[HSE06] Sn_In with added H near the a-HfO2/a-In3GaZn2O8 interface, 1.5 Å from interface 1 on the amorphous In3GaZn2O8 side (remark: one site in one model; its depth differs with its charge; not checked against measurements): binding energy Eb referenced to an isolated H atom, positive for a bound state, with the defect charge unchanged at +1 = 2.40 eV
[HISS] Ga dangling bond with three N back-bonds plus an added H atom near the interface between HfO2 and GaN(0001), depth 0.7 Å in the GaN, Ga-polar (0001) face against HfO2, interface 1 (remark: one site in one model; a lower structure may be missing; not checked against measurements): binding energy with respect to free atomic hydrogen for a mid-gap Fermi level in GaN (positive means favourable) = 2.27 eV, binding energy relative to an isolated H atom with the Fermi level at the conduction band minimum of GaN (positive = bound) = 3.38 eV
[HSE06] substitutional P on the C sublattice with added H, close to the interface of SiO2 on 4H-SiC(11-20), 2.1 Å into the 4H-SiC from interface 1 (remark: one site in one model; not checked against measurements): binding energy Eb referenced to an isolated H atom, positive for a bound state, with the defect charge unchanged at 0 = 2.53 eV, binding energy Eb referenced to an isolated H atom, positive for a bound state, with the defect charge unchanged at -1 = 0.77 eV, H binding energy Eb (free-atom reference, positive if bound, EF at 4H-SiC midgap) = 2.53 eV, energy cost of removing the bound H as a free atom with EF at the conduction band edge of 4H-SiC = 1.70 eV
[HISS] an O dangling bond (backed by one Ge) with added H near the interface of GeO2 on Ge(110), 1.6 Å into the amorphous GeO2 from interface 1 (remark: one site in one model; the defect moves or rebonds away from this site; its rebonding leaves an atom further out short of a bond; a lower structure may be missing; not checked against measurements): binding energy Eb referenced to an isolated H atom, positive for a bound state, with the defect charge unchanged at 0 = 3.85 eV, H detachment energy to a free atom (electron chemical potential at the Ge valence band top, positive if bound) = 3.85 eV, dissociation energy to release a free H atom with the Fermi level at midgap of Ge (positive if bound) = 3.85 eV
[r²SCAN] Si on Ga's site with added H near the interface of Al2O3 on GaN(0001), depth 6.1 Å in the GaN, Ga-polar (0001) face against Al2O3, interface 1 (remark: one site in one model; the passivant doesn't stay bonded at the defect; not checked against measurements): binding energy Eb referenced to an isolated H atom, positive for a bound state, with the defect charge unchanged at +1 = -0.58 eV, H binding energy Eb (free-atom reference, EF at the GaN VBM, positive = bound) = 2.21 eV, binding energy with respect to free atomic hydrogen for a mid-gap Fermi level in GaN (positive means favourable) = 1.03 eV
[HISS] O vacancy with added H near the interface of orthorhombic Hf0.5Zr0.5O2(100) on amorphous SiO2, at a depth of 5.9 Å in orthorhombic Hf0.5Zr0.5O2, measured from interface 1 (remark: one site in one model; not checked against measurements): binding energy Eb referenced to an isolated H atom, positive for a bound state, with the defect charge unchanged at +1 = 3.77 eV, binding energy Eb referenced to an isolated H atom, positive for a bound state, with the defect charge unchanged at 0 = 2.88 eV, binding energy Eb referenced to an isolated H atom, positive for a bound state, with the defect charge unchanged at -1 = 3.09 eV, binding energy (positive if bound) relative to a free H atom (Fermi level at mid-gap of orthorhombic Hf0.5Zr0.5O2) = 2.75 eV, binding energy (positive if bound) relative to a free H atom (Fermi level at the CBM of orthorhombic Hf0.5Zr0.5O2) = 2.60 eV
[HISS] C_Si–H complex near the Si(001)/Si3N4 interface, depth in Si = 3.8 Å, relative to interface 1 (remark: one site in one model; not checked against measurements): binding energy Eb referenced to an isolated H atom, positive for a bound state, with the defect charge unchanged at 0 = 2.20 eV, H detachment energy to a free atom (electron chemical potential at the Si valence band top, positive if bound) = 3.67 eV, dissociation energy to release a free H atom with the Fermi level at midgap of Si (positive if bound) = 2.97 eV, binding energy relative to an isolated H atom with the Fermi level at the Si conduction band minimum (positive = bound) = 2.26 eV
[HISS] an O vacancy with added H near the interface of amorphous HfO2 on amorphous SiO2, 0.8 Å into the amorphous SiO2 from interface 1 (remark: one site in one model; a nearby site is lower; a lower state of another sort isn't counted; the passivant doesn't stay bonded at the defect; not checked against measurements): binding energy Eb referenced to an isolated H atom, positive for a bound state, for the Fermi level at the valence band maximum of amorphous HfO2 = 5.46 eV
[HISS] B_Si–H complex near the Si(001)/Si4O5N2 interface, depth in Si = 1.1 Å, relative to interface 1 (remark: one site in one model; not checked against measurements): binding energy Eb referenced to an isolated H atom, positive for a bound state, with the defect charge unchanged at 0 = 3.54 eV, H detachment energy to a free atom (electron chemical potential at the Si valence band top, positive if bound) = 2.58 eV, dissociation energy to release a free H atom with the Fermi level at midgap of Si (positive if bound) = 3.28 eV, binding energy relative to an isolated H atom with the Fermi level at the Si conduction band minimum (positive = bound) = 2.93 eV
[r²SCAN] F on N's site with added H near the interface of SiO2 on the polar faces of GaN, depth 3.2 Å in the GaN, Ga-polar (0001) face against SiO2, interface 1 (remark: one site in one model; not checked against measurements): binding energy with respect to free atomic hydrogen for a mid-gap Fermi level in GaN (positive means favourable) = 1.85 eV, binding energy relative to an isolated H atom with the Fermi level at the conduction band minimum of GaN (positive = bound) = 2.19 eV
[r²SCAN] V_O–H complex near the a-Al2O3/β-Ga2O3(-201) interface, 5.0 Å from interface 1 on the amorphous Al2O3 side (remark: one site in one model; a lower structure may be missing; the passivant doesn't stay bonded at the defect; not checked against measurements): binding energy (positive if bound) relative to a free H atom (Fermi level at the VBM of β-Ga2O3) = 4.13 eV, binding energy (positive if bound) relative to a free H atom (Fermi level at mid-gap of β-Ga2O3) = 2.62 eV
[r²SCAN] Si vacancy with added H near the interface of pseudomorphic Si0.75Ge0.25 on Si(001), 3.4 angstroms inside the Si0.75Ge0.25 from interface 1 (remark: one site in one model; a nearby site is lower; a lower state of another sort isn't counted; not checked against measurements): binding energy Eb referenced to an isolated H atom, positive for a bound state, with the defect charge unchanged at 0 = 2.97 eV, binding energy Eb referenced to an isolated H atom, positive for a bound state, with the defect charge unchanged at -1 = 3.18 eV, H binding energy Eb (free-atom reference, EF at the Si0.75Ge0.25 VBM, positive = bound) = 2.97 eV
[r²SCAN] O vacancy with added H near the Al2O3/Al0.25Ga0.75N(0001) interface, amorphous Al2O3 on Al0.25Ga0.75N(0001) (Ga face), interface no. 1, 0.8 Å from the interface into the Al2O3 (remark: one site in one model; not checked against measurements): binding energy Eb referenced to an isolated H atom, positive for a bound state, with the defect charge unchanged at +1 = 3.54 eV, binding energy relative to an isolated H atom with the Fermi level at the conduction band minimum of Al0.25Ga0.75N (positive = bound) = 2.38 eV
[HSE06] C on O's site with added H near the interface of amorphous Al2O3 on bixbyite In2O3(001), 0.4 Å into the amorphous Al2O3 from interface 1 (remark: one site in one model; not checked against measurements): binding energy Eb referenced to an isolated H atom, positive for a bound state, with the defect charge unchanged at -1 = 4.32 eV
[HISS] N dangling bond + H, backed by two Si, near the interface of Si3N4 on polar Al0.25Ga0.75N faces, amorphous Si3N4 on Al0.25Ga0.75N(000-1) (N face), interface no. 2, 2.6 Å from the interface into the Si3N4 (remark: one site in one model; a lower structure may be missing; not checked against measurements): binding energy with respect to free atomic hydrogen for a mid-gap Fermi level in Al0.25Ga0.75N (positive means favourable) = 4.10 eV, binding energy relative to an isolated H atom with the Fermi level at the conduction band minimum of Al0.25Ga0.75N (positive = bound) = 2.31 eV
[HSE06] C_O with added H near the a-Al2O3/a-InGa3Zn2O8 interface, 1.8 Å from interface 1 on the amorphous InGa3Zn2O8 side (remark: one site in one model; includes a wider rearrangement of the stack; an unsure charge correction; its depth differs with its charge; the passivant doesn't stay bonded at the defect; not checked against measurements): binding energy Eb referenced to an isolated H atom, positive for a bound state, for the Fermi level at the valence band maximum of amorphous InGa3Zn2O8 = 4.83 eV, H binding energy with EF at midgap of a-InGa3Zn2O8 (free-atom reference, positive = bound) = 3.40 eV, energy required to remove the H atom to a free atom, with the Fermi level at the CBM of amorphous InGa3Zn2O8 = 1.97 eV